Calculated properties

At the r²SCAN shifted to the HSE06 gap level, monoclinic ErTmW$_2$N$_6$ in C2/c, No. 15 shows a zero-frequency electronic refractive index of 2.54, an optical permittivity ε$_{opt}$ of 6.47, a refractive index at a wavelength of 589 nm of 2.69, a Δn(λ → ∞) of 0.090, a 589 nm birefringence of 0.095 and an Abbe no. of 13. At the r²SCAN+rVV10 shifted to the HSE06 gap level, trigonal RbLiPbCl$_6$ in P312, No. 149 shows a zero-frequency electronic refractive index of 1.78, an optical permittivity ε$_{opt}$ of 3.18, a refractive index at a wavelength of 589 nm of 1.86, a Δn(λ → ∞) of 0.041, a 589 nm birefringence of 0.070 and an Abbe no. of 10.